| formula | case | method | remark | result |
|---|---|---|---|---|
| H<sub>2</sub>* dissociation to 2 H* on the Ir(111) surface covered with 1.2 EtCp per nm² | lateral cell area: 1.61 nm² | optB88-vdW//rev-vdW-DF2 | the same calculation in rev-vdW-DF2 missed its lab check on clean surfaces' barriers; the saddle is mainly another motion than the bond's breaking | activation barrier from the adsorbed reactant 0.16 eV; reverse activation barrier from the separately adsorbed products 0.60 eV; energy of the transition state relative to the gas-phase reactant 0.05 eV |
| decomposition of surface-bound SiBr<sub>3</sub>N(CH<sub>3</sub>)<sub>2</sub> to surface-bound N(CH<sub>3</sub>)<sub>2</sub> and SiBr<sub>3</sub> on silicon-terminated tetragonal MoSi<sub>2</sub>(112) | - | rev-vdW-DF2 | this method missed its lab check; only an estimate, as no saddle converged | activation barrier from the adsorbed reactant 0.89 eV; energy of the transition state relative to the gas-phase reactant -0.14 eV |